Simulation summary

Calculations on K on C's site in 4H-SiC (P63mc) (4H polytype, hexagonal (h) C site, charge +1, 2 unpaired electrons, no free-carrier scattering, 1e20 defects/cm³) with PBEsol (partly with r2SCAN force constants) + T-matrix and Boltzmann transport (remark: the same calculation in r2SCAN missed its lab check on dopants that give free carriers; leaves out scattering by the defect's spin or reorientation; from a small supercell, whose images affect the defect strongly; sensitive to a small gap between the defect's levels) yield a mean phonon-defect scattering rate from the mass change alone (2 THz) of 0.081 ns⁻¹, a mean phonon-defect scattering rate from the mass change alone (3 THz) of 0.45 ns⁻¹, a mean phonon-defect scattering rate from the mass change alone (4 THz) of 1.7 ns⁻¹, a mean phonon-defect scattering rate from the mass change alone (6 THz) of 16 ns⁻¹, a mean phonon-defect scattering rate from the mass change alone (8 THz) of 62 ns⁻¹ and a mean phonon-defect scattering rate from the mass change alone (12 THz) of 27 ns⁻¹.
With HSE06 (partly with r2SCAN force constants) + T-matrix and Boltzmann transport, we obtain for arsenic substituting for magnesium (As_Mg) in Mg1 O1 (Fm-3m) (uncharged, spin moment 1 μB per defect, 1e20 defects per cm³) (remark: the same calculation in r2SCAN missed its lab check; leaves out scattering by the defect's spin or reorientation) a mean phonon-defect scattering rate from the mass change alone (2 THz) of 0.51 ns⁻¹, a mean phonon-defect scattering rate from the mass change alone (3 THz) of 4.1 ns⁻¹, a mean phonon-defect scattering rate from the mass change alone (4 THz) of 29 ns⁻¹, a mean phonon-defect scattering rate from the mass change alone (6 THz) of 160 ns⁻¹, a mean phonon-defect scattering rate from the mass change alone (8 THz) of 34 ns⁻¹ and a mean phonon-defect scattering rate from the mass change alone (12 THz) of 20 ns⁻¹.
Calculations on Au on In's site in ZnInGaO4 (R3m) (ordered model, neutral, 1e20 defects/cm³) with HSE06 (partly with r2SCAN force constants) + T-matrix and Boltzmann transport (remark: the same calculation in r2SCAN missed its lab check; the real, disordered material conducts heat much less well) yield a mean phonon-defect scattering rate from the mass change alone (0.5 THz) of 0.0079 ns⁻¹, a mean phonon-defect scattering rate from the mass change alone (1 THz) of 0.14 ns⁻¹, a mean phonon-defect scattering rate from the mass change alone (1.5 THz) of 0.99 ns⁻¹, a mean phonon-defect scattering rate from the mass change alone (2 THz) of 8.1 ns⁻¹, a mean phonon-defect scattering rate from the mass change alone (3 THz) of 17 ns⁻¹ and a mean phonon-defect scattering rate from the mass change alone (4 THz) of 33 ns⁻¹.
With HSE06 (partly with r2SCAN force constants) + T-matrix and Boltzmann transport, we obtain for carbon substituting for oxygen (C_O) in monoclinic Ga2O3 (threefold O site bonded to two tetrahedral Ga, defect charge -1, 1 unpaired electron, 1×10²⁰ cm⁻³ defects, no phonon scattering by free carriers) (remark: the same calculation in r2SCAN missed its lab check on dopants that give free carriers; leaves out scattering by the defect's spin or reorientation; the longest shear waves are probably too slow) a mean phonon-defect scattering rate from the mass change alone (1 THz) of 0.00023 ns⁻¹.